DFT results

## Ag2HgGeSSe3 in Cm, (010) slab, thickness t = 8.3 Å
MS-B86bl results
electron affinity: 4.2 eV